First-principles data

| compound | space group | system | theory | remark | result | experiment |
|---|---|---|---|---|---|---|
| CoCr | Pm-3m | - | PBEsol+SOC | doubtful | density of electronic states g(E) within roughly 0.4 eV on either side of the Fermi level 0.983 states/eV per atom; largest local magnetic moment (spin contribution) 1.621 μ_B; maximum magnitude of the site-projected orbital moment 0.039 μ_B | - |
| IrTaGe | P-42m | - | GGA-PBEsol | - | longitudinal sound velocity v<sub>l</sub> (polycrystalline) 4.648 km/s; polycrystalline transverse sound velocity 2.307 km/s; Θ<sub>D</sub> (elastic) 293.9 K | - |
| CaPd5AlGa | I4mm | - | PET-OMat-S (machine-learned potential) | - | C44 54.13 GPa; VRH Poisson's ratio 0.321; longitudinal sound velocity v<sub>l</sub> (polycrystalline) 4.454 km/s; polycrystalline transverse sound velocity 2.288 km/s; Θ<sub>D</sub> (elastic) 301.2 K | - |
| Co<sub>5</sub>Zr | F-43m | - | GGA-PBEsol | - | atomic volume 12.1 Å³ per atom | - |
| Al<sub>4</sub>PtCo<sub>2</sub> | R3m | 75% unlike-species pairs, R3m ordering | DFT-LDA | - | density of electronic states g(E) within roughly 0.4 eV on either side of the Fermi level 0.453 states/eV per atom | - |
| C<sub>2</sub>H<sub>6</sub>Cl<sub>5</sub>TaTe | Cmc2<sub>1</sub> | pressure: 1 GPa | r²SCAN+D3(BJ) | without LO-TO splitting | highest phonon wavenumber at q = 0 (without LO–TO splitting) 3195 1/cm | - |
| Co<sub>3</sub>W | R-3m | - | GGA-PBEsol | - | density of electronic states g(E) within roughly 0.4 eV on either side of the Fermi level 0.835 states/eV per atom; spin polarization near E<sub>F</sub> -5.31 %; largest local magnetic moment (spin contribution) 0.268 μ_B | - |
| SnCuRhTi | F-43m | - | PET-MAD-S 1.6 (machine-learned potential) | - | lowest zone-centre optic mode frequency (negative when imaginary) 116.5 1/cm | - |
| Al<sub>2</sub>Li<sub>2</sub>SeS<sub>3</sub> | P1 | 58% unlike-species pairs, P1 ordering | PET-OMAD-S (machine-learned potential) | - | polycrystalline transverse sound velocity 2.822 km/s; Θ<sub>D</sub> (elastic) 345.4 K | - |
| Mg<sub>5</sub>Ti<sub>2</sub> | R-3m | - | EAM (force field) | - | bulk modulus B<sub>0</sub> 52 GPa | - |
| ZnCdMg<sub>3</sub>SeTe<sub>4</sub> | Cm | - | GGA-PBEsol | - | mean bond length between the Zn site and its 4 nearest neighbours 2.594 angstrom | - |
| CaFr<sub>4</sub>P<sub>2</sub> | R-3m | - | PET-MAD-S 1.6 (machine-learned potential) | without LO-TO splitting | highest phonon wavenumber at q = 0 (without LO–TO splitting) 317 1/cm | - |
| ScNaTe<sub>2</sub> | R-3m | - | r2SCAN meta-GGA | - | E<sub>f</sub> -1.42 eV/atom | - |
| Sn2SSe3 | Cm | Cm order with 46% unlike pairs | SevenNet-l3i5+D3(BJ) (machine-learned potential) | - | E<sub>f</sub> -0.29 eV/atom | - |
| Co<sub>9</sub>WTa<sub>2</sub> | R3m | - | EAM (force field) | - | bulk modulus B<sub>0</sub> 212 GPa | - |
| Ni<sub>2</sub>Li<sub>7</sub> | P-31m | lattice parameters set to Li<sub>7</sub>Au<sub>2</sub> values | DFT-LDA | - | calculated bandgap 0.00 eV | - |
| Au | Fm-3m | +1.5% biaxial strain in the (111) plane, other dimensions held | DFT-LDA | doubtful | energy difference ΔE with respect to the unstrained lattice 8.658 meV per atom | - |
| Li<sub>2</sub>RbCsTe<sub>2</sub> | P4mm | - | DFT-LDA | - | bulk modulus B<sub>0</sub> 21 GPa | - |
| BiFeLaBaO<sub>6</sub> | Cm | - | HSE12s | - | magnetic moment 0.40 μB per atom | - |
| Ni5PbGe | P4/mmm | on the lattice of Pt5PbGe | MACE-MPA-0 (machine-learned potential) | - | bulk modulus B<sub>0</sub> 32 GPa | - |
| Ti<sub>2</sub>CN | C2/m | - | r2SCAN meta-GGA | - | density of electronic states g(E) within roughly 0.2 eV on either side of the Fermi level 0.312 states/eV per atom | - |
| beta-bismuth ferrite | - | pressure: 4 GPa | GGA-PBEsol | not the ground state | density of electronic states g(E) within roughly 0.4 eV on either side of the Fermi level 0.645 states/eV per atom; spin polarization near E<sub>F</sub> -58.85 %; largest local magnetic moment (spin contribution) 2.580 μ_B | BiFeO3 (perovskite, R3c) at ambient pressure: ordered moment 3.7 μB (for Fe, neutron diffraction) |
| N (nitrogen) | P-1 | uniaxial strain ∥ [010]: +1.5%, transverse dimensions constant | DFT-LDA | doubtful | hole effective mass m<sub>h</sub>* harmonically averaged over directions 5.027 m0 | - |
| BiSn<sub>2</sub>AsSe<sub>2</sub>S<sub>3</sub> | Cm | - | DFT-LDA | - | atomic volume 24.6 Å³ per atom | - |
| NbWTe4 | Cm | - | r²SCAN+rVV10 | - | atomic volume 26.3 Å³ per atom | - |
| SnAg<sub>3</sub> | P6<sub>3</sub>/mmc | - | HSE12s | doubtful: it includes the strain energy of another functional's geometry | energy per atom referenced to the Pmmn structure 4.66 meV per atom | - |
| LiMgPtAs | F-43m | - | HSE06 hybrid DFT | - | bulk modulus B<sub>0</sub> 101 GPa | - |
| Pb<sub>2</sub>FeTaO<sub>6</sub> (lead iron tantalate) | P4/mmm | - | MACE-MPA-0 (machine-learned potential) | not the ground state | atomic volume 13.3 Å³ per atom | - |
| GaInSSe | Pmn2<sub>1</sub> | (001)-plane biaxial strain: +2% | r2SCAN meta-GGA | doubtful | hole effective mass m<sub>h</sub>* harmonically averaged over directions 0.735 m0 | - |
| CdCa<sub>3</sub>S<sub>4</sub> | Pmmm | - | r2SCAN meta-GGA | doubtful | hole effective mass m<sub>h</sub>* harmonically averaged over directions 0.786 m0 | - |
| KTaO<sub>3</sub> (KTO) | Pm-3m | - | DFT-LDA | doubtful | hole effective mass m<sub>h</sub>* harmonically averaged over directions 1.413 m0 | - |
| L12 Cu<sub>3</sub>Ag | - | lattice parameters set to PdCu<sub>3</sub> values | DFT-LDA | - | calculated bandgap 0.00 eV | - |